Computed values

Within AM05, CrRu4Ta3 in #229 is found to have a mean atomic volume of 14.9 A^3/atom. Ge2MoTi2Zr in #99 was studied in PET-OMat-S (machine-learned potential), where its GH equals 55.57 GPa, its Hill-averaged Young's modulus equals 147.0 GPa, its elastic modulus C11 equals 167.7 GPa, its elastic modulus C12 equals 118.7 GPa, its elastic modulus C13 equals 108.7 GPa and its elastic modulus C33 equals 252.7 GPa. Within r2SCAN, CN2O2Y2 in #164 (+3% (0001) biaxial strain, out-of-plane dimension fixed) is found to have a mean nearest-neighbor separation of 1.832 Å, a minimum distance from C to its nearest neighbors of 1.234 Å and a distance from C to its farthest first-shell neighbor of 1.234 Å. K3S2SbSe2 in #42 was studied in r2SCAN, where its theoretical density equals 3.070 g/cm³, its mean nearest-neighbor separation equals 2.695 Å, its lattice constant a equals 10.53 Å, its b equals 11.78 Å, its length of lattice vector c equals 8.046 Å and its average distance from K to its 6 nearest neighbors equals 3.361 Å. Within rMS-RPBEl, PdNi2AgIn2 in Cmmm is found to have a formation energy of -0.05 eV per atom. AlCuNb in #194 was studied in LDA, where its softest optical mode frequency at q = 0 (negative if unstable) equals 24.43 cm-1. ZrPtSe2Te2 in P3m1 (-0.75% uniaxial strain along [11-20]) was studied in rVV10, where its average DOS within approximately ±0.2 eV of the Fermi level equals 0.236 states/eV per atom, its strain energy equals 0.386 meV atom⁻¹ and its σ_uniaxial (tensile > 0) equals -0.624 GPa. Within MACE-MPA-0 (machine-learned potential), Ag4Au3 in #71 is found to have a softest optical mode frequency at q = 0 (negative if unstable) of 33.78 cm-1. Within LDA, Au2CoNiSn8 in #139 (remark: doubtful: it includes the strain energy of another functional's geometry) is found to have an E_mix (ref. CoAuSn4 and NiAuSn4, both P4/mmm) of -0.213 meV atom⁻¹. IrMo6Pt in #123 was studied in PBEsol, where its ρ(300 K) equals 17.6 micro-ohm cm. Within r²SCAN+D4, ordered Mg0.25Cd0.75B2 in #191 (remark: doubtful: it includes the strain energy of another functional's geometry) is found to have a formation energy of 0.33 eV per atom. Within r²SCAN+D3(BJ), C4Hf2Ta3V in #5 is found to have a formation energy of -0.78 eV per atom.